DFT results

According to HSE06, Ta2Al3 intermetallic [C2/m, No. 12] (on the lattice of V2Al3) has a calculated bandgap energy of 0.0 eV.

According to HSE06, Ca3SnSe4 [P4/mmm] (at 0.5 GPa) has a calculated bandgap energy of 0.7 eV.